SevenNet-l3i5 (machine-learned potential) run on BaSr3Cd4Bi4S2 [Amm2] (remark: without LO-TO splitting) finished: highest optical phonon frequency at Γ = 254 1/cm
MACE-MPA-0 (machine-learned potential) run on AgAuSnO2 [C2/c] (remark: without LO-TO splitting) finished: highest optical phonon frequency at Γ = 454 1/cm
PET-OMat-S (machine-learned potential) run on Co4IrRhSi2 [#115] (remark: without LO-TO splitting) finished: highest optical phonon frequency at Γ = 305 1/cm
PBEsol run on BaPbZr2O6 [#38] (remark: without LO-TO splitting) finished: highest optical phonon frequency at Γ = 765 1/cm
SevenNet-0 (machine-learned potential) run on FeRh2Ge [#225] (remark: without LO-TO splitting) finished: highest optical phonon frequency at Γ = 209 1/cm
PET-OMat-S (machine-learned potential) run on Sc6Bi2SbTe3 [#12] (remark: without LO-TO splitting) finished: highest optical phonon frequency at Γ = 201 1/cm
PET-MAD-S 1.6 (machine-learned potential) run on SrAu2SiS4 [#23] (remark: without LO-TO splitting) finished: highest optical phonon frequency at Γ = 493 1/cm
N12 run on MgLi2SiS4 [#121] (remark: without LO-TO splitting) finished: highest optical phonon frequency at Γ = 539 1/cm